DFT results

crystal  symmetry  system  functional  result
MnGaGe  P4/nmm  Ni substituting for Ge, 1 in 8  TASK  density of states within about 0.4 eV of the Fermi energy 0.407 states/eV per atom; spin polarization around the Fermi energy -29.32 %; total spin magnetic moment of the cell 25.76 μ_B; largest local spin magnetic moment μ<sub>spin</sub> 3.388 μ_B
Y8NSe3S3  R-3m  neutral N interstitial, 30-atom cell  HSE06  density of states within about 0.4 eV of the Fermi energy 0.343 states/eV per atom
Cu<sub>3</sub>Pd<sub>2</sub>  C2/m  Au at the Pd position (AuPd), 1 in every 12 substituted  MS-B86bl  density of states within about 0.4 eV of the Fermi energy 0.429 states/eV per atom
ZnPd<sub>2</sub>V  P4/mmm  neutral vacancy on the Zn sublattice (v<sub>Zn</sub>), 32-atom host supercell  HSE06  density of states within about 0.4 eV of the Fermi energy 0.469 states/eV per atom